Simulation summary

At the HSE06 on r2SCAN+rVV10 geometries level, a Pca2_1 ZrO2 (001) slab in vacuum (6 cation layers) (polar direction c, 27 Å² surface cell with 1 H⁺ attached to the negative face and 1 OH⁻ to the positive face) (remark: not checked against measurements; rough, as the bare film leaves this phase) shows a H2O adsorption energy per pair of charges placed on the faces, relative to the clean slab (negative if exothermic) of -0.935 eV.
According to r2SCAN on r2SCAN+rVV10 geometries, a free-standing (011) film of 8 cation layers cut from polar orthorhombic (Pca21) Hf0.5Zr0.5O2 (polar axis c, Hf and Zr in alternate planes, at -1.5% biaxial strain, with 1 × (OH⁻ added on the positive face and H⁺ added on the negative face) per 36 Å² cell) (remark: not checked against measurements; rough, as the bare film leaves this phase) has a H2O adsorption energy per pair of charges placed on the faces, relative to the clean slab (negative if exothermic) of -0.908 eV.
According to r2SCAN on r2SCAN+rVV10 geometries, a free-standing (011) film of 8 cation layers cut from polar orthorhombic (Pca21) HfO2 (polar axis c, at -1.5% biaxial strain, with 1 × (OH⁻ added on the positive face and H⁺ added on the negative face) per 36 Å² cell) (remark: not checked against measurements; rough, as the bare film leaves this phase) has a H2O adsorption energy per pair of charges placed on the faces, relative to the clean slab (negative if exothermic) of -1.036 eV.